Simulation summary

Formula  Symmetry  Functional  Result  observed
EuGdAlO4  I4mm  PBE  D_calc 7.80 g/cc; E_compound − E_competing phases 14 meV/atom; energy of cohesion 6.20 eV per atom  -
PtF₄  Fdd2  r²SCAN+rVV10  D_calc 7.33 g/cc; E_compound − E_competing phases -139 meV/atom; energy of cohesion 3.39 eV per atom  density = 7.08 g/cm³
MnBO₃  R3̄  PBE  D_calc 4.14 g/cc; E_compound − E_competing phases 28 meV/atom; energy of cohesion 5.88 eV per atom  -
CdV₂O₅Cl₂  C2/m  r²SCAN+rVV10  D_calc 3.61 g/cc; energy of cohesion 4.94 eV per atom  -
SrPa₂O₆  P3̄1m  r2SCAN  D_calc 7.00 g/cc; energy of cohesion 7.20 eV per atom  -
GdCuS₂  P2₁/c  r2SCAN  D_calc 6.24 g/cc; E_compound − E_competing phases -24 meV/atom; energy of cohesion 5.05 eV per atom  -
Cr(SeO₄)F  C2/c  r²SCAN+U  D_calc 4.08 g/cc; E_compound − E_competing phases -38 meV/atom  -
ordered Sn₀.₆Ge₀.₄O₂  P4₂/mnm  r2SCAN  D_calc 6.69 g/cc; E_compound − E_competing phases 41 meV/atom; energy of cohesion 4.87 eV per atom  -
Al3O3N  R-3m  r2SCAN  D_calc 3.74 g/cc; E_compound − E_competing phases 57 meV/atom; energy of cohesion 6.21 eV per atom  Al3O3N (cubic, Fd-3m): density = 3.78 g/cm³ (calculated from lattice parameter)
Ta4BeB7  Cmm2  r2SCAN  D_calc 12.07 g/cc; E_compound − E_competing phases 32 meV/atom; energy of cohesion 7.29 eV per atom; electronic density of states at the Fermi level N(EF) 0.22 per eV per atom  -
Li₂Pt₃Cu  P6₃/mmc  r2SCAN  D_calc 13.44 g/cc; energy of cohesion 4.49 eV per atom; electronic density of states at the Fermi level N(EF) 0.31 per eV per atom  -
KBiSe2  C2/c  r2SCAN  D_calc 5.00 g/cc; E_compound − E_competing phases 47 meV/atom; energy of cohesion 2.92 eV per atom  -
half-Heusler MgCuBi  F4̄3m  r²SCAN+rVV10  D_calc 7.77 g/cc; E_compound − E_competing phases 27 meV/atom; energy of cohesion 2.98 eV per atom; electronic density of states at the Fermi level N(EF) 0.15 per eV per atom  -
AgAsF₆  R3̄m  r2SCAN  D_calc 4.60 g/cc; E_compound − E_competing phases 42 meV/atom; energy of cohesion 3.41 eV per atom  -
Gd₃Pt₁₃Pb₂  Imm2  r2SCAN  D_calc 17.13 g/cc; E_compound − E_competing phases 9 meV/atom; energy of cohesion 5.84 eV per atom; electronic density of states at the Fermi level N(EF) 0.48 per eV per atom  -
KTiCl₃  P6₃/mmc  r2SCAN  D_calc 2.51 g/cc; E_compound − E_competing phases 7 meV/atom; energy of cohesion 3.88 eV per atom  -